Calculations on Pmc21 AlGaN2(110) [wurtzite (10-10)] on P21/c Ba2Bi2O5(100) with r2SCAN+rVV10 with HSE06 band edges yield a valence offset (film less substrate) of 0.15 eV and a conduction offset (film less substrate) of 1.81 eV.